Simulation summary

crystal, space group, system, lab value, functional, remark, result
HfTe2, P-3m1, "neutral Hf vacancy, 27-atom cell, Hf-rich", -, r2SCAN meta-GGA, doubtful: it includes the strain energy of another functional's geometry, energy of formation 4.39 eV
NiZnGa2(10-10) surface, "P-3m1, trigonal", 6.7 Å thick, -, MACE-MPA-0 (machine-learned potential), -, specific surface energy 0.76 J/m2
Hf2TaS5Se, "Cm, monoclinic", "free-standing 2D crystal, 1 monolayer", -, r2SCAN meta-GGA, doubtful: it includes the strain energy of another functional's geometry, formation energy -1.51 eV per atom
Ge4SnSiN8, "P1, triclinic", "neutral vacant N site (site 2 of 8), 28-atom supercell, referenced to the pure elements", -, r2SCAN+D3(BJ), doubtful: it includes the strain energy of another functional's geometry, energy of formation 2.84 eV
Li6VBr8, "Fm-3m, cubic", -, -, PET-OMat-S (machine-learned potential), -, VRH shear modulus G 13.47 GPa; Hill-averaged Young's modulus 33.74 GPa; elastic constant C11 37.16 GPa; elastic constant C12 15.49 GPa; elastic constant C44 15.58 GPa; highest phonon frequency at q = 0 for the cell used in the calculation 342.7 cm⁻¹
MgCd2O3, "Cm, monoclinic", -, -, DFT (PBE), -, cell volume per atom 15.3 Å^3/atom
rock-salt SrSe, "Fm-3m, cubic", -, formation enthalpy -385.8 kJ/mol (298 K), DFT (PBEsol), -, formation energy -2.07 eV per atom
Hf2ZrTiO8, Pm, "Ta substituting for Hf (site 1 of 2), 1 in 4", -, revPBE, -, net spin magnetisation per cell 1 μB; maximum site-projected spin moment 0.517 μB
L12 AlCu3, Pm-3m, "(111) surface, 4.3 Å film", -, DFT (PBE), -, nearest-neighbor distance averaged over all atoms 2.609 Å; film thickness measured between the outermost atomic centers 2.224 Å; minimum atomic pair distance r_min 2.607 Å
Sn2Si3C2Ge3, "P1, triclinic", -, -, r2SCAN+SOC, -, electronic density of states near the Fermi level (within about 0.4 eV) 0.086 states/eV per atom
TiSn3Se8, "P-3m1, trigonal", "neutral vacant Sn site (site 2 of 2), 36-atom supercell, referenced to the pure elements", -, DFT-LDA, doubtful: it includes the strain energy of another functional's geometry, energy of formation 3.02 eV
AuGaAl(110) surface, "F-43m, cubic", 8.6 Å thick, -, DFT (PBE), -, nearest-neighbor distance averaged over all atoms 2.649 Å; film thickness measured between the outermost atomic centers 7.060 Å; minimum atomic pair distance r_min 2.606 Å